| compound | system | theory | remark | bond length Si-Cl [Å] | bond length Si-Ge [Å] | bond length Si-Si [Å] | bond length Si-O (to the adsorbate) [Å] |
|---|---|---|---|---|---|---|---|
| Si0.5Ge0.5(100)-(2×1), with one Cl on each dimer atom | surface Si atom (bonded to Cl, Ge and Si, and to O of the adsorbate; 2.3 Å below the adsorbate-free surface's top heavy atom) beside intact adsorbed O2, coverage 0.82 per nm² | r2SCAN+rVV10 | one random arrangement of the alloy; at best metastable, as a reacted form is lower; a bond of the surface opens | 2.19 | 2.33 | 2.35 | 1.66 |